crystal  space group  case  theory  remark  result
Be$_{4}$CdTe$_{5}$  I$\bar{4}$m2  +1.6% [001] uniaxial strain, lateral dimensions fixed  GFN1-xTB (tight binding)  -  lowest optical phonon frequency at Γ (imaginary shown as negative) 48.17 cm^-1
VMoN  P4/nmm  -  HISS+SOC  -  calculated bandgap 0.0 eV
Sc$_{2}$GaAlN$_{4}$  C2/m  at p = 8 GPa  DD-r²SCANH  -  calculated E$_{g}$ (direct) 2.874 eV
KNaSe  F$\bar{4}$3m  -  r²SCAN  doubtful: it includes the strain energy of another functional's geometry  E$_{mix}$ (ref. Na$_{2}$Se and K$_{2}$Se, both Fm$\bar{3}$m) 62.54 meV/atom